DFT results

Formula, Symmetry, System, Theory, Remark, Result
"SiH3Br* → SiH2Br* + H* on C49 TiSi2(021) (Si-terminated, a < c < b setting)", -, -, rev-vdW-DF2, this method missed its lab check; the saddle has no imaginary mode on a rigid slab, transition-state energy relative to the adsorbed reactant 0.02 eV; ETS − E(gas-phase reactant) -0.33 eV
BaNiO3-type barium zirconium selenide, -, r2SCAN-relaxed structure, LAK + Boltzmann transport with a constant relaxation time, "the same calculation in r2SCAN missed its lab check on Hall coefficients for a constant mean free path; without dispersion, so weakly bound layers or chains may lie too far apart; its Fermi surface is small, so slight doping could change this greatly; it has a gap, or nearly one, in some functional, so may be no metal; the mean Hall coefficient's sign depends on the scattering that is assumed; may not be converged", "ordinary RH at 295 K (H ∥ a, low-field limit, negative if electron-like) -8390 ×10⁻¹⁰ m³/C; ordinary Hall resistivity per unit field ρH/B at 295 K for weak B along c (negative for electron-like conduction) -9590 ×10⁻¹⁰ m³/C; directionally averaged low-field Hall coefficient R0 at T = 295 K -8790 ×10⁻¹⁰ m³/C"
gas-phase reaction W(CF3)F5 → WF5 + CF3, -, -, a collision-limit estimate on CCSD(T)//PBE0-D3(BJ), not checked against measurements, log10 of the upper limit to the high-pressure-limit rate constant (s⁻¹) at 200 °C 1.8; log10 of the upper limit to the high-pressure-limit rate constant (s⁻¹) at 300 °C 4.9; log10 of the upper limit to the high-pressure-limit rate constant (s⁻¹) at 400 °C 7.1
a-InGaZnO4 (cooling rate 3 K/ps), -, "O atom (bonded to 2 In, 1 Ga and 1 Zn at 1.85 to 2.46 Å), undefected host, quenched structure no. 8", LAK on r2SCAN geometries, such values missed their lab check; a learned potential made the glass, oxygen-17 quadrupolar coupling C_Q 4.23 MHz
uncovered (111) face of CoSi2 with a terminal silicon–cobalt–silicon trilayer, -, "C atom (bonded to 2 H, C and Al; one of 2 alike) of intact adsorbed AlEt3, adsorbed at a surface density of 0.91 × 10¹⁴ per cm²", PBEsol ΔSCF on r2SCAN+rVV10 geometries, "not checked against measurements; at best metastable, as a reacted form is lower", "core-level C 1s binding-energy shift (relative to C bonded to 2 H, C and Al in gaseous AlEt3, after adding the adsorbate-free surface's work function) -1.26 eV"
H_i in a-In-Ga-O (In:Ga = 1:5), -, mean across O sites with 2 Ga in the first coordination shell, r2SCAN, a learned potential made the glass; not checked against measurements, "energy relative to the mean O site, charge state +1 -0.58 eV"
vacuum-separated ZrO2 (010) slab containing 6 cation planes and constructed from the non-centrosymmetric orthorhombic structure (space group Pca2_1), -, "bulk P along [001], HCl surface density of 1 per 27 Å² on each of the two faces", HSE06 on r2SCAN+rVV10 geometries, not checked against measurements; sensitive to the arrangement of H; the k-mesh can miss a band edge, electron affinity measured from the bulk EC to the mean of the two surface vacuum levels 3.54 eV
reaction NbBr3(g) + e⁻ → NbBr2⁺(g) + Br⁻(g) + e⁻, -, -, r2SCAN-D4//ωB97X-D3(BJ), not checked against measurements, thermochemical threshold at 0 K 8.26 eV
Ni(Me-amd)2 adsorbed on Ni/Si-terminated NiSi(111), -, "Me-amd: N,N'-dimethylacetamidinate", rev-vdW-DF2, -, smallest bond length between Ni of the adsorbate and Si of the surface 2.18 Å; smallest bond length between N of the adsorbate and Si of the surface 1.81 Å; longest Ni-N bond length in the adsorbate 1.99 Å; longest C-N bond length in the adsorbate 1.48 Å; r(C–C) within the adsorbate 1.51 Å
"zinc-blende ZnS(110), with one H2S for each top Zn, a third of them split into SH and H", -, "C atom (in C6H18HfN3; bonded to 3 H and N; one of 6 alike) of the adsorbed product of the step S-H* + Hf(NMe2)4 → S-Hf(NMe2)3* + HNMe2, adsorbed at a surface density of 0.82 × 10¹⁴ per cm²", r2SCAN on r2SCAN+rVV10 geometries, "the surface is metastable, as it has a lower form; the product may have lower forms", "Q_Bader of C (ground state) 0.41 e; final-state partial charge on C from Bader analysis, including the charge of the core hole -0.74 e; gain in QTAIM electron population of the adsorbate due to the core hole (exaggerates the charge transfer) 0.12; initial-state C 1s CLS range over like atoms (max − min) 0.27 eV"
diffusion of the Si self-interstitial along the coincidence interface of Si-terminated CoSi2(111) with Ti(0001), -, "commensurate 7:12 supercell, rotated 10.9°, with Ti strained -2.2%/-2.2%", r2SCAN, "this method missed its lab check; an idealized interface; may depend on the cell's width; metastable, as the host can rebuild around the defect; the host has moments that may be an artifact; the defect probably lies lower away from the interface; not relaxed in its magnetic state; the interface was relaxed in a higher electronic state", "migration barrier Em, [-101] direction 1.35 eV; migration barrier Em, [1-21] direction 1.35 eV"
bilayer of MoSSe (Se-Mo-S from the bottom) on MoSe2 midway between AbA BaB and AbA CbC stacking, -, "anion positions in capital letters, lowest plane first, strained to remove the lattice mismatch", rev-vdW-DF2, not checked against measurements, electrostatic potential offset between vacuum plateaus (top minus bottom) -734.7 mV
Mo monomer on Nb(100), -, -, transition-state theory on PBEsol with r2SCAN+rVV10's prefactor, the same calculation in r2SCAN+rVV10 missed its lab check on barriers, jump rate per path along the easiest diffusion direction at 25 °C 6.2e-09 s⁻¹; jump rate per path along the easiest diffusion direction at 100 °C 9.8e-05 s⁻¹; jump rate per path along the easiest diffusion direction at 250 °C 6.0 s⁻¹; jump rate per path along the easiest diffusion direction at 400 °C 2700 s⁻¹
interstitial hydrogen near the interface of a pseudomorphic Si0.5Ge0.5 layer on Si(001), -, "7.4 Å into Si0.5Ge0.5 from interface 1, bonded to 1 Ge + 1 Si at charge +1 and to 1 Si at charge -1", HSE06, one site in one model; this method missed its lab check, "isotropic hyperfine coupling constant A_iso of the 73Ge nucleus with the most spin density, charge state 0 -86.6 MHz"
amorphous SiBCN with 8% H (modelled as Si28B24N54C8H10), -, "reaction Si-C + H2O → Si-OH + H-C of one molecule with one Si-C bond, at one 1.93 Å bond picked for a low transition state, with the attacked Si bonded to 3 N and 1 C, and the leaving C to 2 B and 2 Si at angles of 95°, 112° and 129° to the bond, with the molecule beside it, before it reacts", r2SCAN+rVV10, the glass is a bond-switching model, d(Si–C) between the attacked and leaving atoms 2.02 Å; internuclear distance r between the attacked silicon and the oxygen of the attacking molecule 1.99 Å; O(molecule)–H(transferred) distance 1.00 Å; separation between the departing carbon and the hydrogen being transferred 2.70 Å
bare (0001) face of low quartz (SiO2) terminated by siloxane groups, -, "reaction H2O → OH* + H* (dissociative adsorption), 1.44 nm² supercell", r2SCAN+rVV10, this method missed its lab check on barriers; may be largely strain; the products lie above the transition state; the saddle covers only part of the step, activation energy Ea measured from the adsorbed state 1.58 eV; E(TS) − E(separated reactants) 1.38 eV
bare Mo(110), -, "reaction aniline → C6H6N* + H* (by C-H scission), 1.12 nm² cell", rev-vdW-DF2//r2SCAN+rVV10, not checked against measurements, ΔE_rxn (separated reactants → adsorbed products) -3.14 eV
beta-silicon nitride, -, "N_i, μ_tot(q = +2) = 1 μB, μ_tot(q = +1) = 0 μB", HISS, from an extrapolated curve; such values missed their lab check, "lattice relaxation energy in charge state +2, starting from the relaxed structure of charge state +1 1.65 eV; S (q = +2, from the q = +1 geometry) 36"
clean Cu(111), -, "ordered monolayer of the thiol C11H24S (R-SH → RS* + ½ H2, R = undecyl), 2-molecule cell, 5.21 molecules/nm²", rev-vdW-DF2, without the metal adatoms that real thiolates bind, count of tail torsion angles in the gauche state 0 per cell; ⟨N_bonds⟩ (molecule–surface) 3 per molecule; average distance from the adsorbate's S to the surface Cu atoms it is bonded to 2.41 Å
surface reaction IrCl(CO)3(ads) + H(ads) → Ir(CO)3(ads) + HCl(ads) on Si-terminated IrSi(011) (lattice parameters b < a < c), -, -, rev-vdW-DF2, "this method missed its lab check; the barrier may be too low, as DFT didn't follow the whole path; a much lower path may exist", activation barrier from reactants adsorbed at infinite separation 1.34 eV
otherwise H-covered Si(110), -, "band of the Si-H stretch of SiH bonded to Ge and two Si (one mode per cell) at the reacting site before the step SiH2Cl* → SiH* + HCl(g) (at two bonded surface atoms (Ge-SiH2Cl and Ge-H)), 1.3 nm² cell", PBEsol, not checked against measurements, IR intensity per cell from the dynamic dipole normal to the surface 4.2 km/mol
a free-standing (100) film of 6 cation layers cut from polar orthorhombic (Pca21) Hf0.5Zr0.5O2, -, "polar axis c, Hf and Zr in alternate planes, with 2 × (O added as a peroxide) on each face per 26 Å² cell", r2SCAN+rVV10, the same calculation in HSE06 missed its lab check; the k-mesh can miss a band edge, ionization energy from the bulk VBM at the positive polar surface 8.97 eV; ionisation potential from the bulk valence band maximum at the negatively polarised face 9.12 eV
La-doped rutile TiO2 with 1 La replacing Ti and 1 interstitial H per 16 formula units, -, "lowest-energy arrangement identified, unstressed, P1, a ≤ b in the ideal rutile setting, single-domain constant-strain response at 0 K", LDA, "the same calculation in r2SCAN+rVV10 missed its lab check; the rutile cell is partly reconstructed; the rutile cell can't hold a distortion that may lower it; the cell is polar, so this may be a frozen ferroelectric's response; undoped rutile TiO2 comes out much too soft", lowest principal value of the static dielectric constant κ 107; intermediate principal static relative permittivity 170; largest principal static dielectric constant 208
NiAl (nickel monoaluminide), Pm-3m, 1/2[1-11](110) slip, PBEsol on r2SCAN geometries, not checked against measurements, unstable SFE with both in-plane and out-of-plane relaxation 755 mJ/m²
bare wurtzite ZnO(10-10), -, "N atom (in C4H12HfN2; bonded to 2 C and Hf, and to Zn of the surface; one of 2 alike) of the adsorbed product of the step Hf(NMe2)3* → Hf(NMe2)2* + NMe2* (earlier: Hf(NMe2)4 dissociates at its bond to NMe2), coverage 0.75 per nm²", PBEsol ΔSCF on r2SCAN+rVV10 geometries, not checked against measurements; the product may have lower forms, "N 1s XPS peak shift in binding energy, with N bonded to 2 C and one Hf in vapor-phase Hf(NMe2)4 set to zero 0.38 eV"
"fluorinated anatase TiO2(101), with 10.3 F per nm²", -, "reaction TiCl3* + F* + HCl(g) → TiCl4* + HF(g) at a top Ti atom (originally bonded to 4 O and 2 F), 1.16 nm² cell", rev-vdW-DF2//r2SCAN+rVV10, not checked against measurements; a state may be metastable, reaction energy of ligand uptake 0.28 eV
reaction Ru(CH3C(O)CC(CH3)O)* → Ru* + CH3C(O)CC(CH3)O* on Ru/Si-terminated CsCl-type RuSi(110), -, -, RPBE//rev-vdW-DF2, this method puts whole depositions too far uphill, ΔE_rxn (species adsorbed separately) 0.32 eV
CH2NH* dissociation to CH2* + NH* on Si-terminated MoSi2(112) (tetragonal phase), -, -, harmonic transition-state theory on optB88-vdW//rev-vdW-DF2, the same calculation in rev-vdW-DF2 missed its lab check on barriers; the surface itself rearranges, log10 k_fwd (s⁻¹) at 200 °C -0.1; log10 k_fwd (s⁻¹) at 300 °C 2.3; log10 k_fwd (s⁻¹) at 400 °C 3.9; log10 of the backward rate constant in site⁻¹ s⁻¹ at 300 °C and unit coverages -3.7; log₁₀ of the surface reaction probability per collision from the gas phase at 300 °C -0.5
gas-phase dissociation ZrCl3(acac)⁻ → ZrCl3⁻ + acac, -, acac: acetylacetonato, ωB97M-V//ωB97X-D3(BJ), not checked against measurements; a ground state's spin is unsure, energy of dissociation at 0 K 5.41 eV
Pd adatom on a free-standing 1H-MoS2 monolayer containing a single top-layer S vacancy, -, -, RPBE on r2SCAN+rVV10 geometries, the same calculation in r2SCAN+rVV10 missed its lab check, "E_bind at the most favourable binding site, free-atom reference, positive when bound 3.20 eV; transition-state energy for penetration relative to the free atom 3.02 eV; energy of the most strongly bound site measured from the adatom state on the pristine sheet -1.68 eV; relative energy of the pass-through transition state (zero: adatom on pristine sheet) 4.54 eV"
BN, F-43m, "interstitial C, charge +1, 1 unpaired electron, no free-carrier scattering", PBEsol (partly with r2SCAN force constants) + T-matrix and Boltzmann transport, "the same calculation in r2SCAN missed its lab check on dopants that give free carriers; the defect's scattering is probably a little low; leaves out scattering by the defect's spin or reorientation; from a small supercell, whose images affect the defect strongly", "defect concentration giving ΔκL/κL,0 = −10% at 300 K 4.2e+18 cm⁻³; defect concentration giving ΔκL/κL,0 = −50% at 300 K 6.7e+19 cm⁻³"
neutral Mn atom interacting with a neutral As atom in vacuum, -, "lowest-energy electronic solution found, vs. two non-interacting atoms", scalar-relativistic ωB97M-V, not checked against measurements, V(r = 0.6 Å) 731.0 eV; V(r = 0.7 Å) 441.1 eV; V(r = 0.8 Å) 272.2 eV; V(r = 0.9 Å) 168.2 eV; V(r = 1 Å) 104.8 eV; V(r = 1.1 Å) 66.19 eV